TaW$_{2}$MoN$_{4}$ in P3m1, no. 156 by DFT-PBE => calculated bandgap 0.0 eV
CuCd$_{2}$Zn$_{3}$O$_{6}$ in P3m1, no. 156 by DFT-PBE => average DOS within approximately ±0.4 eV of the Fermi level 0.259 states/eV per atom, spin polarisation of the electronic states near the Fermi level -41.02 %, maximum site-projected spin moment 0.391 μ_B
Mn$_{2}$PtNi$_{5}$ in Pmmm, no. 47, under uniaxial strain of -1% in the [100] direction by PET-OMat-S (machine-learned potential) => E(ε) − E(0) 0.592 meV per atom, uniaxial stress σ (positive in tension) -1.519 GPa
Mn3Co3Sn2 in Amm2, -2% biaxial strain in the (001) plane by DFT-PBE => average DOS within approximately ±0.2 eV of the Fermi level 1.163 states/eV per atom, spin polarisation of the electronic states near the Fermi level -32.47 %, maximum site-projected spin moment 2.289 μ_B, E(ε) − E(0) 6.604 meV per atom, mean in-plane stress (negative in compression) -3.359 GPa